First-principles data

crystal; theory; remark; result
In0.25Al0.75N/Al0.1875Ga0.8125N, coherently strained to (0001)-oriented GaN; HSE06+SOC; this method failed a lab check: barrier for holes; barrier height for holes going from In0.25Al0.75N to Al0.1875Ga0.8125N -0.165 eV
In0.1875Al0.8125N/In0.1875Ga0.8125N, coherently strained to (10−10)-oriented GaN; HSE06+SOC; this method failed a lab check: barrier for holes; barrier height for holes going from In0.1875Al0.8125N to In0.1875Ga0.8125N -0.539 eV